Calculated properties

crystal, space group, theory, remark, formation enthalpy [eV atom⁻¹]
Cs2H2Pd, Pnnm, optB88-vdW, doubtful: it includes the strain energy of another functional's geometry, -0.27